{"formula": "monoclinic sodium hafnium oxide (Na2Hf2O5)", "sg": "C2/m", "case": "+1.5% uniaxial strain along [100], other dimensions held", "xc": "HSE", "calculated bandgap energy [eV]": 5.0}